Computed values

Within r2SCAN, Y2NpN4 [Pbam, No. 55] is found to have a modulus of rigidity (G) of 85.3 GPa, an elastic modulus of 220 GPa, a ν of 0.29, a mass per unit volume of 7.97 g/cc, a hydrostatic bulk modulus of 173 GPa and a universal elastic anisotropy index of 0.63.